PBEsol gives the Σ75 (7-51)[11-2] symmetric tilt grain boundary in fcc Au (remark: the same calculation in r2SCAN missed its lab check; a lower structure may exist; may depend on the cell's size; the boundary is a wide layer) a grain boundary energy of 0.457 J/m2.
optB88-vdW//r2SCAN+rVV10 predicts that the reaction Ru(EtCp)(NC4H4) → C11H12NRu* + H* (by C-H scission; Ru(EtCp)(NC4H4) = (ethylcyclopentadienyl)(pyrrolyl)ruthenium) on clean Co(0001) surface (0.84 nm² surface unit cell) (remark: not checked against measurements) has a reaction energy to the adsorbed products, relative to the separated reactants of -1.93 eV.
r2SCAN+rVV10 gives the reaction O-H* + O-Hf(OMe)3* → (O)2Hf(OMe)2* + MeOH (later ligand exchange; following O-H* + Hf(OMe)4 → O-Hf(OMe)3* + MeOH; the grafted Hf is bonded to one O and two OH of the surface) on a-SiO2 surface, OH coverage 4.1 nm⁻² (surface cell area 1.45 nm²) (remark: one patch of a glass that a learned potential made) a Bader partial charge of the reacting hydrogen atom at the transition state of 0.65 e and a Bader partial charge of the reacting hafnium atom at the transition state of 2.71 e.
B3LYP-D4/C-PCM with no outer waters gives aqueous [AsCl3] (trigonal pyramidal, singlet) an interatomic distance between bonded arsenic and chlorine atoms of 2.233 angstrom.
r2SCAN+rVV10 gives CO on fluorinated r-TiO2(110) with terminal and bridging F densities of 5.2 and 5.2 nm⁻² (adsorbed without dissociation, 0.87/nm²) (remark: the surface is metastable, as it has a lower form) a deformation energy of the substrate of 0.00 eV, an E_def(adsorbate) of 0.00 eV, an adsorbate-surface interaction energy E_int at the adsorbed geometry of -0.14 eV, a change in nonlocal dispersion energy on adsorption of -0.09 eV, a ΔZPE_ads of 0.02 eV and a highest harmonic vibrational frequency of the adsorbate of 2201 1/cm.
r2SCAN+rVV10 predicts that polar o-phase HfO2 with Zr replacing 50% of the cations plane by plane, in adjacent cation planes normal to its a axis (Hf16Zr16O64 supercell, zero stress) (remark: not checked against measurements) has a bulk modulus K (VRH) of 221 GPa and a G_H of 116 GPa.
HSE06 on r2SCAN geometries predicts that a Zn atom (with a share of the trapped electrons; neighbours O at 1.95, 1.97 and 2.16 Å; nearest metal Zn at 2.55 Å; 1.59 Å from the defect) at an O vacancy (charge 0; the missing O was bonded to 4 Zn; nearest metals Zn at 1.6 Å, Zn at 1.7 Å, Zn at 1.7 Å, Zn at 1.9 Å and Zn at 3.7 Å) in amorphous oxide of Ga and Zn in the atomic ratio 1:5 (remark: such values missed their lab check; a learned potential made the glass) has a nuclear quadrupole coupling constant C_Q of ⁶⁷Zn of 19.1 MHz and a quadrupolar asymmetry parameter η_Q of 0.30.
HSE06 (partly with r2SCAN force constants) + T-matrix and Boltzmann transport predicts that the N vacancy in beta-silicon nitride (P6_3/m) (6h position of the nitrogen sublattice, defect charge +1, scattering by free carriers ignored, mean over crystal directions) (remark: the same calculation in r2SCAN missed its lab check on dopants that give free carriers; the defect's scattering is probably a little low; this method makes the pure crystal's conductivity far too high; a lower structure may have been missed; this charge state may not be the stable one) has a κ_L at 300 K with 1 × 10¹⁷ defects/cm³ of 204 W/(m K), a lattice thermal conductivity at 300 K for a defect concentration of 1 × 10¹⁸ cm⁻³ of 198 W/(m K), a κ_lat(300 K) at a defect concentration of 1×10¹⁹ cm⁻³ of 165 W/(m K), a lattice contribution to the thermal conductivity at 300 K with 1 × 10²⁰ defects per cm³ of 83.4 W/(m K) and a κ_lat(300 K) at a defect concentration of 1×10²¹ cm⁻³ of 28.8 W/(m K).
r2SCAN+rVV10 gives a freestanding ZrO2 membrane with (100) faces and 8 cation layers, derived from the polar oIII polymorph (Pca2_1) (polar axis [001], H2O-covered surfaces (2 H2O/26 Å² each)) (remark: not checked against measurements) an interlayer separation Δz between cation planes 1 and 2 (plane 1 at the surface, two-face average) of 2.659 angstrom, an interlayer separation Δz between cation planes 2 and 3 (plane 1 at the surface, two-face average) of 2.639 angstrom, an interlayer separation Δz between cation planes 3 and 4 (plane 1 at the surface, two-face average) of 2.638 angstrom and an interlayer separation Δz between cation planes 4 and 5 (plane 1 at the surface, two-face average) of 2.638 angstrom.
HSE06 ΔSCF on r2SCAN geometries gives the O atom (of those within 4 Å) whose 1s level changes most at an O vacancy (charge +2) in amorphous mixed oxide of indium, gallium and zinc in the atomic proportions 1:1:2 (remark: not checked against measurements; a learned potential made the glass; without the cell's charged background, about 0.2 eV higher per unit of positive charge; some sites aren't minima in HSE06; most sites include a lasting rearrangement of the glass) an average O 1s binding energy shift of 19 sites with respect to the O average in the defect-free film of 0.28 eV, an E_b(O 1s, lowest of 19 sites) − E_b(O 1s, defect-free film mean) of -0.96 eV, an O 1s core-level binding energy shift relative to the O average in the defect-free film (maximum over 19 sites) of 1.14 eV, an O 1s XPS binding energy shift from the oxygen average of the defect-free film, mean of the 3 sites coordinated to 1 Ga and 3 Zn of 0.91 eV and a mean O 1s core-level binding-energy shift over the 5 sites bonded to 1 In, 1 Ga and 2 Zn (relative to the O mean in the defect-free film) of 0.32 eV.
r2SCAN+rVV10 predicts that a (100)-cut slab of B1-ZnO (Fm-3m) with 12 cationic layers and vacuum on both sides (adsorbate-free) (remark: this method missed its lab check) has a percent change in the distance between cation planes 1 and 2 with respect to the bulk (counting inward from each surface and averaging the two) of -1.8 %, a percent change in the distance between cation planes 2 and 3 with respect to the bulk (counting inward from each surface and averaging the two) of 0.6 %, a percent change in the distance between cation planes 3 and 4 with respect to the bulk (counting inward from each surface and averaging the two) of 0.0 %, a percent change in the distance between cation planes 4 and 5 with respect to the bulk (counting inward from each surface and averaging the two) of 0.0 %, a percent change in the distance between cation planes 5 and 6 with respect to the bulk (counting inward from each surface and averaging the two) of 0.0 % and a percent change in the distance between cation planes 6 and 7 with respect to the bulk (counting inward from each surface and averaging the two) of 0.1 %.
rev-vdW-DF2//r2SCAN+rVV10 gives the reaction Cl* + H* → HCl(g) (recombinative desorption) at the two atoms of one dimer (Si-Cl and Si-H) on hydrogen-covered Si(001)-(2×1) surface, apart from the reaction site, with one antimony atom in the nearest equivalent top-layer site that has no bond to the reaction site (Sb without H, 2.36 nm² supercell) (remark: r2SCAN+rVV10 missed its lab check on barriers; the saddle may be that of another motion) a reaction barrier of 2.57 eV, an E_b,rev referenced to the adsorbed products of 0.05 eV and a max(E_j − E_i) over all states i and later states j of the reaction path, including the desorbed state of 2.82 eV.
r2SCAN+rVV10 gives the reaction SiH4(g) + Cl* → SiH3* + HCl(g) (exchange with a surface group; the two bonds swap partners) at a surface Ge atom next to Si on Cl-covered Si(001)-2×1 (2.36 nm² cell) (remark: other bonds change too) a ZPE(separated products) − ZPE(separated reactants) of -0.01 eV.
HSE06 + Boltzmann transport with a constant mean free path gives PdSb2 (Pa-3) (r2SCAN structure) (remark: not checked against measurements) a transverse orbital magnetoresistance Δρ/ρ at Bλ = 100 T nm (averaged over three axes) of 3.8 %, a transverse orbital magnetoresistance Δρ/ρ at Bλ = 1000 T nm (averaged over three axes) of 120 %, an orbital contribution to the longitudinal magnetoresistance at Bλ = 100 T nm, averaged over x, y and z of 0.90 % and an orbital contribution to the longitudinal magnetoresistance at Bλ = 1000 T nm, averaged over x, y and z of 10 %.
r2SCAN predicts that antipolar orthorhombic (Pbca) HfO2 doped with 6.25 cat.% Ca, charge-compensated by oxygen vacancies on 3.12% of the O sites (stress-free, Hf30Ca2O62 SQS supercell, one configuration) (remark: not checked against measurements) has a shortest axis of the pseudocubic unit cell of 5.007 angstrom, an intermediate-length cell edge in the pseudocubic setting of 5.102 angstrom and a length of the longest pseudocubic cell edge of 5.247 angstrom.
PBEsol gives the Cl adatom on the (111) surface of Ag (silver) (Fm-3m) (stepped (557) surface, no reconstruction, close-packed A steps separated by 14.1 Å terraces, Cl adsorbed every 8.6 Å along the step in a threefold hcp site formed by 2 edge and 1 terrace Ag atoms) (remark: not checked against measurements) a ΔE vs. lowest-energy terrace site of -0.16 eV.
r2SCAN with semicore states gives an O atom (bonded to 2 Ga and 2 Zn at 1.87 to 2.11 Å) in amorphous mixed oxide of indium, gallium and zinc in the atomic proportions 1:3:2 (sample 5, generated by quenching, no defect introduced) (remark: such values missed their lab check; a learned potential made the glass) an oxygen-17 quadrupolar coupling C_Q of -2.75 MHz.
r2SCAN+rVV10 predicts that an m-HfO2 (001) slab in vacuum (P21/c, 6 cation layers) (clean film held at +3% biaxial lattice strain) (remark: this method missed its lab check) has a percent change in the distance between cation planes 1 and 2 with respect to the bulk (counting inward from each surface and averaging the two) of 5.4 %, a percent change in the distance between cation planes 2 and 3 with respect to the bulk (counting inward from each surface and averaging the two) of 1.8 % and a percent change in the distance between cation planes 3 and 4 with respect to the bulk (counting inward from each surface and averaging the two) of 2.2 %.
r2SCAN-D4//ωB97X-D3(BJ) predicts that the gas-phase dissociation SiHCl2I → SiHCl2 + I (remark: not checked against measurements) has a dissociation energy at 0 K of 3.03 eV.
r2SCAN gives P on C's site in C (Fd-3m) (remark: this charge state isn't settled) a d_NN(P–C) at q = 0 of 1.67 angstrom and an off-centre displacement of the P atom at charge 0 of 0.01 angstrom.
LC-ωPBE-D3(BJ)/SMD//B3LYP-D4 gives the aqueous cleavage of the Si-O bond of Si(C2H5)(OH)2-OSiH3 (a cluster model of a low-k film or a silane's monolayer) by H3PO4 (with 3 extra explicit water molecules and 1 M etchant, via an associative route other than the lowest route identified) (remark: this method missed its lab check) an overall free-energy barrier ΔG‡ (25 °C, largest climb from the reactants or any earlier minimum) of 83.7 kJ/mol.
HSE06-D3//r2SCAN+rVV10 gives CF2 adsorbed on Si(100)-(2×1), with one OH and one H on each dimer, and every OH on the same side of the row (coverage 0.85 per nm², reacted: CHF2 (with H from the surface, on O)) (remark: not checked against measurements; other products may be lower) a reactive adsorption energy relative to the gas-phase molecule (negative = exothermic) of -2.83 eV.
DD-PBE0 gives one absorbed water molecule (undissociated or split into a hydroxyl pair) in an amorphous oxide with cation ratio In:Ga:Zn = 3:2:1 (at a site beside a void where it rests at charge 0 as two hydroxyls, with O bonded to Zn at 2.08 Å, In at 2.13 Å, In at 2.25 Å, and O bonded to In at 2.13 Å, In at 2.46 Å) (remark: a learned potential made the glass; not checked against measurements, and a related check on crystals missed; one site in one model) an energy change on splitting the molecule into two hydroxyl groups of 0.01 eV.
scalar-relativistic r2SCAN gives a pair of neutral Ne and Rb atoms in vacuum (Rb → Ne (at rest), vs. E_lab, classical scattering on the repulsive part of V(r), lowest state found) (remark: not checked against measurements) a nuclear stopping power per unit atomic number density at 524 eV of 506 eV Å², a nuclear stopping power per unit atomic number density at 1571 eV of 862 eV Å², a nuclear stopping power per unit atomic number density at 5235 eV of 1410 eV Å² and a nuclear stopping power per unit atomic number density at 15706 eV of 1890 eV Å².
ωB97X-D3(BJ) predicts that MoOF4 + NH3 → Mo(NH2)(OH)F4 (addition, gas phase) has a ΔS of reaction at 1 bar and 298 K of -140.3 J/(mol K) and a zero-point energy difference (products minus reactants) of 7.6 kJ/mol.
scalar-relativistic ωB97M-V predicts that a pair of neutral Co and Zn atoms in vacuum (lowest electronic state found, relative to the separated-atom limit) (remark: not checked against measurements) has an interatomic potential energy U(r) at r = 2 Å of 0.813 eV and an interatomic potential energy U(r) at r = 2.2 Å of 0.191 eV.
LAK on r2SCAN geometries predicts that an O atom (bonded to 3 In; 3.01 Å from the defect) at an O vacancy holding two H (charge +2; as one H on metal and a hydroxyl; the missing O was bonded to 4 In; nearest metals In at 2.1 Å, In at 2.2 Å, In at 2.3 Å, In at 2.7 Å and In at 3.6 Å) in amorphous mixed oxide of indium, gallium and zinc in the atomic proportions 4:1:1 (remark: such values missed their lab check; a learned potential made the glass; includes a lasting rearrangement of the glass) has an oxygen-17 quadrupolar coupling C_Q of 5.56 MHz.
optB88-vdW//r2SCAN+rVV10 predicts that the reaction Hf(OiPr)4 → Hf(OiPr)3* + OiPr* (Hf(OiPr)4 = tetraisopropoxohafnium) on clean Ru(0001) surface (1.57 nm² surface unit cell) (remark: not checked against measurements) has an E(adsorbed products) − E(separated reactants), with the surface annealed of -2.84 eV.
r2SCAN ΔSCF on HSE06 geometries predicts that an Al atom (bonded to 1 H at 1.80 Å and 5 O at 1.87 to 2.03 Å; bonded to the added H; 4.2 Å into the amorphous Al2O3 from the interface at the N face (000-1) of GaN) at interstitial H (charge -1; 5.0 Å into the amorphous Al2O3 from the interface at the N face (000-1) of GaN) in a stack of Al2O3 on GaN(0001) (remark: atoms' shifts narrowly missed their lab check; one small model of the interface; the glass has partly ordered; the frozen core made Al's shifts 12% off in test molecules) has an Al 2p binding energy shift relative to the average inside the defect-free amorphous Al2O3 of -0.25 eV.
optB88-vdW//r2SCAN+rVV10 predicts that the reaction O-H* + AlMe3 → O-AlMe2* + CH4 (AlMe3 = trimethylaluminium) at a full inhibitor layer of (dimethylamino)trimethylsilane (bound by SiMe3(NMe2) + H* → SiC3H9* + C2H7N; 2.7 per nm²), less one molecule per cell, on amorphous Al2O3 with 7.2×10¹⁴ OH/cm² (1.11 nm² surface unit cell) (remark: not checked against measurements; one patch of a glass that a learned potential made; the slab has a lower form) has a TS energy relative to separated reactants of -1.64 eV, an E_TS − E_IS, with the adsorbed state as initial state (IS) of 0.21 eV, a ΔE_TS, inhibited minus uninhibited surface, each at its best site of -0.16 eV, a reaction energy to the adsorbed products, relative to the separated reactants of -3.76 eV and a reaction energy from the separated reactants to the separated products of -3.41 eV.
DD-PBE0 on HSE06 geometries predicts that Sn on In's site next to Zn on Ga's site in InGaZnO4 (P2/m) (Ga and Zn ordered in rows, charge +1, spin 1/2, on the In site with 6 O at a mean 2.19 Å, about Cs symmetry, nucleus: In with 6 O at 2.15 to 2.25 Å, 3.14 Å from the atom with the most spin) (remark: the isotropic part lacks core polarization) has a Fermi contact hyperfine parameter a of ¹¹⁵In of -13.0 MHz and a ¹¹⁵In dipolar hyperfine coupling T (A∥ = A_iso + 2T) of -0.42 MHz.
RPBE on r2SCAN+rVV10 geometries gives one Ga atom on free-standing monolayer 1H-MoS2 with Nb in place of one Mo (remark: not checked against measurements) a barrier to cross the sheet from its landing position of 6.61 eV.